the gas-phase ion-pair formation e⁻ + PdOBr → PdO⁺ + Br⁻ + e⁻ was studied in ωB97M-V//ωB97X-D3(BJ) (remark: not checked against measurements), where its thermochemical reaction threshold ΔE(0 K) equals 7.93 eV.
A Zn atom (bonded to 5 O; 3.66 Å from the defect) at interstitial H (charge -1; as H on metal; nearest metals Zn at 1.6 Å, Zn at 1.8 Å, In at 2.2 Å, Zn at 2.6 Å and Zn at 3.4 Å) in amorphous In-Zn oxide (In:Zn = 1:3) was studied in r2SCAN meta-GGA (remark: not checked against measurements; a learned potential made the glass; usually not the lowest form at this charge; includes a lasting rearrangement of the glass; without the cell's charged background, about 0.2 eV higher per unit of positive charge; with the core hole its sign may differ), where its initial-state ΔBE(Zn 1s) vs. the Zn mean in the defect-free film equals -0.07 eV and its Zn 1s BE shift (initial state only, same atom, defective minus pristine) equals 0.01 eV.
gaseous BrF⁺ (doublet, cation of: bromine monofluoride) was studied in ωB97X-D3(BJ), where its E_ZPE equals 0.052 eV and its harmonic wave number ν̃_harm equals 833 cm^-1.
An ordered monolayer of the thiol C12H26S (R-SH → RS* + H*, R = dodecyl, H* on a surface anion) on bare Cu₂O(111) surface (4.84 molecules per nm², 3 per cell) was studied in rev-vdW-DF2 (remark: this kind of calculation missed its lab check; such changes were mostly too negative; a non-stoichiometric surface may be more stable; the molecules pull a cation off the surface, and may etch it), where its coating-induced vacuum level shift without band bending equals -1.46 eV.
an adlayer of Cp on N-terminated ε-TaN(10-11) (1.12 nm² cell) was studied in optB88-vdW//rev-vdW-DF2 (remark: not checked against measurements; a forced packing, past saturation), where its E_form per adsorbate (mean, 4.5 nm⁻², reference states CH₄(g), H₂(g)) equals 4.99 eV.
Within transition-state theory on rev-vdW-DF2//r2SCAN+rVV10, the reaction [C5H7O2]* + HfCp2Me2 → Me* + [C5H7O2]Hf(C5H5)2Me* (HfCp2Me2 = bis(cyclopentadienyl)dimethylhafnium) at a full inhibitor layer of acetylacetone (enol) (bound by Hacac + OH* → C5H7O2* + H2O; 3.3 per nm²) on amorphous HfO2 with 6.7 OH per nm² (1.19 nm² cell, gas at 10 Pa) (remark: not checked against measurements; a higher saddle may lie on the way; a product has no bond to the surface, and might desorb; an unconfirmed saddle; one patch of a glass that a learned potential made; with estimated vibrations) is found to have a log10 of the rate constant of the reverse reaction in s⁻¹ at 250 °C of 0.0.
Within HSE06 hybrid DFT, Liᵢ in cubic boron arsenide (in the lowest form on its migration path) (remark: not checked against measurements) is found to have an elastic dipole P at charge +1, Fermi level at the valence band maximum, with Pij = P δij (positive for expansion of the host) of 6.5 eV.
the transition state for the oxidative addition reaction NiCl₂ + Si₂H₆ → Ni(SiH₃)₂Cl₂ in the gas phase (singlet path) was studied in ωB97X-D3(BJ) (remark: spin-contaminated), where its breaking Si-Si bond distance equals 2.49 Å, its Si-Si Mayer bond order (breaking bond) equals 0.58 and its length of the developing nickel–silicon bond equals 2.35 Å.
Within r2SCAN+rVV10//rev-vdW-DF2, the reaction AlH2(Cp)* → AlH(Cp)* + H* on Al/Co-terminated CoAl(110) (remark: this method puts whole depositions too far uphill; the slab's lower magnetic state isn't used) is found to have a ΔE of reaction with adsorbates at infinite separation of -0.09 eV.
Within HSE06 hybrid DFT, an O vacancy in amorphous In-Ga-Zn oxide (In:Ga:Zn = 3:2:1) (174-atom sample no. 1) (remark: a learned potential made the glass; not checked against measurements; the RPA puts such levels lower in energy) is found to have an EC − ε(+2/0) with each charge state at its lowest-energy site of -0.14 eV.
an isolated neutral Br–Au atom pair (lowest electronic state found, relative to the separate atoms) was studied in scalar-relativistic ωB97M-V (remark: not checked against measurements), where its potential energy of interaction with the atoms 1.4 Å apart equals 34.40 eV, its potential energy of interaction with the atoms 1.5 Å apart equals 20.85 eV, its potential energy of interaction with the atoms 1.6 Å apart equals 12.01 eV, its potential energy of interaction with the atoms 1.8 Å apart equals 2.560 eV, its potential energy of interaction with the atoms 2 Å apart equals -1.229 eV and its potential energy of interaction with the atoms 2.2 Å apart equals -2.503 eV.
Within harmonic transition-state theory on r2SCAN+rVV10//rev-vdW-DF2, SiH₂N(CH₃)₂(a) → N(CH₃)₂(a) + SiH₂(a) on the tungsten (110) surface (remark: the same calculation in rev-vdW-DF2 missed its lab check on barriers) is found to have a log10 kf(200 °C) in s⁻¹ of 9.9, a log10 kf(300 °C) in s⁻¹ of 10.6, a log10 kf(400 °C) in s⁻¹ of 11.1 and a base-10 logarithm of the per-site reverse rate constant in s⁻¹ at 300 °C and unit coverages of 5.6.
Within transition-state theory on r2SCAN+rVV10, one NH3 molecule in amorphous sp²-bonded BN (at one cell's bottleneck, in a ring of 6 B and 6 N atoms, centred 1.88 Å from the nearest atom of the undisturbed glass, closest contact H to N 1.82 Å) (remark: not checked against measurements; the glass is a bond-switching model; for the intact gas, which may also react with the glass; a lower path may be missing; uncertain by an order of magnitude or more; a real film may be far more permeable) is found to have a decimal logarithm of the permeability P (mol m⁻¹ s⁻¹ Pa⁻¹) of that simulation cell in the dilute-gas limit at 200 °C of -50.7 and a decimal logarithm of the permeability P (mol m⁻¹ s⁻¹ Pa⁻¹) of that simulation cell in the dilute-gas limit at 400 °C of -40.4.
P63mc 4H-SiC with 6.25% B occupancy of the Si sublattice (3.0×10²¹ cm⁻³) (periodic array of neutral dopants, site beside 4 C (hexagonal), at the undoped r2SCAN lattice, site symmetry 3m, no spin-orbit coupling) was studied in LAK on r2SCAN geometries (remark: not checked against measurements; another form is close in energy, and other methods may prefer it), where its ΔE_VBM (doped minus undoped, host cores aligned) equals 0.327 eV, its VBM spectral weight equals 86 %, its B character of the VBM equals 3.7 %, its doping-induced conduction band edge shift (aligned at the host cores) equals 0.237 eV, its Bloch character retained by the conduction band edge equals 98 % and its B-projected weight of the conduction-band edge equals 0.7 %.
a shorted parallel-plate capacitor made of (0001)-oriented WZ Ga₀.₆₇Sc₀.₃₃N and (111)-oriented, tantalum-terminated TaN electrodes (8 cation planes thick, ordered alloy with zigzag chains of the rarer cation, rock-salt TaN strained to fit the film, single domain) was studied in PBEsol on r2SCAN+rVV10 geometries (remark: the same calculation in r2SCAN+rVV10 missed its lab check; the electrode is strained by up to 6.5%; an interface reacted; includes any change in the interface's bonding), where its ΔΦB for electrons (P away from electrode − P toward electrode) equals 0.67 eV.
interstitial O at the Σ9 (221)[1-10] symmetric tilt grain boundary in CsCl-type RuAl (1.25 solute atoms per nm²) was studied in r2SCAN + Landauer transport (remark: this method missed its lab check on pure metals' clean boundaries; may not be converged), where its additional specific resistance due to the solute equals 0.147 fΩ m², its resistance-area product equals 0.997 fΩ m², its mean electron reflection probability equals 57.9 % and its Landauer–Büttiker conductance per unit area equals 0.5805 ×10¹⁵ S/m².